YNiO3 (Pm-3m) by PBE+U => theoretical density 6.00 g/cm³, density of states at the Fermi energy 0.11 per eV per atom
Hg2NiWO6 (R3, #146) by r²SCAN+U => theoretical density 8.54 g/cm³, energy relative to the most stable decomposition products 227 meV per atom